Computed values

compound, case, theory, remark, net unpaired spin on all boron atoms combined [electrons], net unpaired spin on all hydrogen atoms combined [electrons], net unpaired spin on all nitrogen atoms combined [electrons], net unpaired spin on all silicon atoms combined [electrons]
c-BN, "H_i–Si_B center, spin-1/2 defect with charge +1 in a roughly C_3v configuration", HSE06, this charge is never the stable one, 0.10, 0.47, 0.40, 0.03